DFT results

Calculations on LaYO₃ (P3m1) with MACE-MPA-0 (machine-learned potential) yield a volume of 15 Å³/atom.
Calculations on ordered Zr₀.₅Ti₀.₅C (P6̄m2) with PET-OMAD-S (machine-learned potential) yield a shear modulus (Hill average) of 153.0 GPa, a Young's modulus (Hill average) of 372.3 GPa, an elastic constant C11 of 388.6 GPa, an elastic constant C12 of 118.4 GPa, an elastic constant C13 of 137.7 GPa and an elastic constant C33 of 408.1 GPa.
With GFN1-xTB (tight binding), we obtain for SiGe (Pmma) (+2.4% biaxial strain in the (100) plane) a lowest optical phonon at the zone centre (negative if imaginary) of 88.78 cm⁻¹.
With LDA, we obtain for CuTe (P63mc) a density of states within about 0.4 eV of the Fermi level of 0.676 states/eV per atom.